r2SCAN gives the (100) surface of Pd3Bi [Pmma] (16.4 Å film) an avg. NN distance r_NN of 2.827 Å, a film thickness (nucleus to nucleus) of 14.30 Å and a shortest interatomic distance of 2.790 Å.
r²SCAN+rVV10 gives a neutral oxygen interstitial (O(i)) in Ca2Ag3Ga4Al [P-4m2] (30-atom cell) a DOS near E_F (about ±0.4 eV) of 0.392 states/eV per atom.
HISS gives a neutral carbon vacancy (Vac(C)) (next to 1 V and 5 Zr) in Zr3V2C5 [C2/m] (30-atom cell) a DOS near E_F (about ±0.4 eV) of 0.250 states/eV per atom.
LDA gives the (11-20) surface plane of CoPt3Cu3 [R3m] (6.6 Å film) a DOS near E_F (about ±0.2 eV) of 1.189 states/eV per atom, a spin polarization near the Fermi level of -21.46 % and a largest local magnetic moment (spin contribution) of 1.760 μ_B.
r²SCAN-L gives Ti2Ru [I4/mmm] a DOS near E_F (about ±0.4 eV) of 1.020 states/eV per atom.
HSE03 gives the (100) surface plane of WCoNi2 [I4/mmm] (7.0 Å film) (remark: doubtful: the cells may be in different spin or electronic states, so their differences needn't come from the stated change) a WF of 4.68 eV.
PET-MAD-S 1.6 (machine-learned potential) gives a neutral fluorine vacancy (V(F)) in Rb2TcF6 [P-3m1] (27-atom cell, from the pure elements) a defect formation energy of 4.56 eV.
r2SCAN gives CsSnF2Br [Cm] (remark: doubtful) an effective mass of electrons of 0.94 m_0.
HSE06 predicts that W2CoRuCu3Ni [C2/m] has a magnetization M of 0.53 μB/atom.
r2SCAN gives iodine substituting for sulfur (I(S)) (site 2 of 3) in enargite-type Cu3PS4 (6.25% I) a total spin moment per cell of 1 μ_B and a largest local magnetic moment (spin contribution) of 0.203 μ_B.
HSE06 predicts that bismuth substituting for molybdenum (Bi(Mo)) (site 1 of 2) in beta-MgMoO4 (1 in 4) has a lattice parameter a of 10.44 Å, a unit-cell parameter b of 9.322 Å, a c-axis lattice parameter of 7.144 Å, an avg. dopant–NN distance (4 neighbors) of 1.972 Å and a ΔV_atom/V_atom of 2.782 %.
N12 gives silicon substituting for arsenic (Si(As)) in Li4BaAs2 [R-3m] (1 in 14) (remark: doubtful) a total spin moment per cell of 0.383 μ_B and a largest local magnetic moment (spin contribution) of 0.040 μ_B.
r²SCAN+rVV10 predicts that 1T-PtSe2 has a lattice parameter a of 3.728 Å and a c-axis lattice parameter of 5.286 Å. Experiment gives it a = 3.73, c = 5.07 Å (CdI2 type, X-ray diffraction).
r2SCAN predicts that lithium substituting for silicon (Li(Si)) (site 1 of 2) in SiO2 [P212121] (1 in 8) has a ΔE_sub of 11.02 eV.
SCAN predicts that the (010) surface plane of Ge5Si [P21/m] (4.0 Å film, hydrogen-capped) has a theoretical band gap of 2.24 eV.
r2SCAN gives the (110) surface plane of V5Cr3 [P4/mmm] (4.1 Å film) an avg. NN distance r_NN of 2.298 Å, a film thickness (nucleus to nucleus) of 1.893 Å and a shortest interatomic distance of 2.291 Å.